First-principles data

Sn2Ge5Se7 (C2/m); SevenNet-l3i5 (machine-learned potential); ΔHf -0.27 eV per atom
Sn₃HfSe₈ (#121); SevenNet-l3i5 (machine-learned potential); ΔHf -0.41 eV per atom